Calculated properties

[DFT (LDA)] tetragonal ClKMoO5P [No. 129], (1 0 0) slab, 12.9 Å slab: largest local spin magnetic moment μ_spin = 0.786 Bohr magnetons